trigonal SiBr(0001) surface [P-3m1] by r²SCAN -> VBM depth below vacuum 5.63 eV